Calculated properties

Crystal  Space group  Case  Theory  Remark  Result
a-SiO2/ML-MoS2  -  Si atom (bonded to 4 O at 1.61 to 1.62 Å; 7.1 Å into the amorphous SiO2 from the interface) in a stack  PBEsol ΔSCF on HSE06+D3(BJ) geometries  atoms' shifts narrowly missed their lab check; one small model of the interface; the frozen core made Si's shifts 12% too large in test molecules  core-level Si 2p binding-energy shift (relative to the mean line inside the amorphous SiO2) -0.08 eV; initial-state part of the Si 2p shift (relative to the mean line inside the amorphous SiO2) -0.08 eV; final-state (screening) part of the Si 2p shift (relative to the mean line inside the amorphous SiO2) 0.00 eV
a-In–Ga–Zn–O with cation ratio In:Ga:Zn = 3:1:2  -  In atom (bonded to 6 O; 3.45 Å from the defect) at an O vacancy (charge +2; the missing O was bonded to 1 In, 1 Ga and 2 Zn; nearest metals Zn at 2.3 Å, In at 2.7 Å, Zn at 2.7 Å, Ga at 2.9 Å and Ga at 3.3 Å)  r²SCAN  not checked against measurements; a learned potential made the glass; without the cell's charged background, about 0.2 eV higher per unit of positive charge; with the core hole its sign may differ  initial-state In 1s binding-energy shift (relative to its element's mean in the defect-free film) 0.00 eV; initial-state In 1s binding-energy shift (relative to the same atom without the defect) -0.01 eV
Al2O3  R-3c  slip by 1/3[11-20] on (0001), between atomic planes 0.48 Å apart  LDA on r²SCAN geometries  not checked against measurements  unstable stacking fault energy (relaxed only along the normal) 4336 mJ/m²
trivalent silicon center (nearest neighbors: two Si, one O) near the interface in HfO2/Si(001) with an interfacial layer of nitrided SiO2  -  0.4 Å into the Si from interface 4, the lower (001) face of Si against SiO2, total charge 0, reaction: Si• + H2 → Si-H + H  LC-ωPBE  one path at one site in one model; the released atom ends up bonded, not free; the same calculation in HSE06 missed its lab check  energy of the initial state relative to the neutral dangling bond alone and H2 in the gas 0.03 eV; reaction energy from separated reactants to separated products 0.77 eV
HfZrO4  Pc  vacancy of O next to a vacancy of O, polar orthorhombic phase, Hf and Zr in alternate (001) planes, charge -1, spin 1/2, on the O site with 2 Hf and 2 Zr at a mean 2.19 Å and the O site with 2 Hf and 2 Zr at a mean 2.19 Å, about C1 symmetry, nucleus: Hf with 7 O at 2.04 to 2.26 Å, 3.5 Å from the atom with the most spin  r²SCAN on HSE06 geometries  hardly checked against measurements for such a metal; this charge is never the stable one; the isotropic part lacks core polarization  isotropic ¹⁷⁷Hf hyperfine coupling a 9.26 MHz; axial ¹⁷⁷Hf hyperfine coupling b (A∥ = a + 2b) -0.43 MHz
SiC (polytype 3C, space group F-43m, dopant Al, Si-site dopant occupancy 3.12%, concentration 1.5×10²¹ cm⁻³)  -  periodic dopants in charge state q = 0, undoped lattice parameters from r2SCAN, w/o SOC  r²SCAN  the same calculation in HSE06 missed its lab check  computed change in the band gap on doping (between the host-like band edges) -0.014 eV
H3O⁺-assisted cleavage of the Ge–O bond by HF in water for the Ge(OH)2F-OGe(OH)3 cluster model of GeO2  -  associative mechanism, 3 additional explicit waters, preformed etchant complex at 1 mol/L  LC-ωPBE-D3(BJ)/SMD//B3LYP-D4  this method missed its lab check; the change with temperature is unreliable  log10 of the Eyring rate per bond in s⁻¹ (80 °C, 1 mol/L of preassociated etchant) 6.6
amorphous In-Ga-Zn oxide (In:Ga:Zn = 1:1:4)  -  In atom (bonded to 5 O; 3.71 Å from the defect) at interstitial H (charge +1; as a hydroxyl; nearest metals Ga at 2.5 Å, Zn at 2.5 Å, Zn at 2.6 Å, Zn at 2.7 Å and In at 2.8 Å)  LAK on r²SCAN geometries  such values missed their lab check, which had only other elements; a learned potential made the glass  quadrupole coupling C_Q of ¹¹⁵In 153 MHz
Rh self-diffusion along the coincidence interface of Rh(111) with N-terminated WC-type TaN(0001)  -  periodic interface cell with 16:13 surface cells, 13.9° between the lattices, TaN strain 1.5% × 1.5%  GGA-PBEsol  the same calculation in r2SCAN missed its lab check; an idealized interface  activation energy including any defect formation (along [-101]) 2.33 eV; activation energy including any defect formation (along [1-21]) 2.33 eV
BH(a) → B(a) + H(a) on the Mo(110) surface predosed with fluorine to a coverage of 10.7 atoms/nm²  -  cell cross-section 1.12 nm^2  harmonic transition-state theory on RPBE//rev-vdW-DF2  the layer has a lower arrangement that the search missed; the barrier may be too high, as the path starts above the reactants' lowest state  log10 of the backward rate constant in s⁻¹ (300 °C, per site at unit coverages) 8.6
CH3CH2CH2CH3 on the silicon-terminated (021) surface of C49-phase TiSi2 (lattice parameters a < c < b)  -  -  r²SCAN+rVV10//rev-vdW-DF2  the same calculation in rev-vdW-DF2 missed its lab check  adsorption energy (negative if bound) -0.35 eV; formation energy (against CH4(g) and H2(g)) 1.86 eV
beta-Si3N4  -  Si on the N site (Si_N), charge 0, spin 1/2, on the N site with 3 Si at a mean 1.73 Å, about C3h symmetry, nucleus: N with 3 Si at 1.76 Å, 2.83 Å from the atom with the most spin, mean of 2 alike  r²SCAN on HSE06 geometries  this charge is never the stable one; in a test radical the isotropic part was over 25% off the all-electron value  isotropic ¹⁴N hyperfine coupling a 24.6 MHz; axial ¹⁴N hyperfine coupling b (A∥ = a + 2b) 4.76 MHz
gas-phase reaction LaCl3 + NH3 → LaCl2(NH2) + HCl  -  -  CCSD(T)//PBE0-D3(BJ)  not checked against measurements  reaction enthalpy at 298 K 116.2 kJ/mol
O vacancy with added H near the amorphous HfO2/amorphous InGaZn4O7 interface  -  a-InGaZn4O7 side of interface 1, d = 6.7 Å  HSE06  one site in one model; a lower structure may be missing; the passivant doesn't stay bonded at the defect; includes a wider rearrangement of the stack; its depth differs with its charge; not checked against measurements  binding energy (positive if bound) relative to a free H atom (Fermi level at the VBM of amorphous InGaZn4O7) 5.04 eV; binding energy (positive if bound) relative to a free H atom (Fermi level at mid-gap of amorphous InGaZn4O7) 3.81 eV; binding energy (positive if bound) relative to a free H atom (Fermi level at the CBM of amorphous InGaZn4O7) 2.57 eV
cubic In2O3  -  O-site N (N_O), charge +3, spin 1, about C1 symmetry, nucleus: In with 5 O at 2.09 to 2.19 Å, 2.62 Å from the atom with the most spin  DD-PBE0 on HSE06 geometries  -  quadrupole coupling eQVzz/h of ¹¹⁵In 295 MHz; net spin on the atom (in its Voronoi cell) 0.011 electrons
the gas-phase dissociative ionization e⁻ + MnCl → Mn + Cl⁺ + 2 e⁻  -  -  B2GP-PLYP-D3(BJ)//ωB97X-D3(BJ)  not checked against measurements  thermochemical threshold energy at 0 K 16.29 eV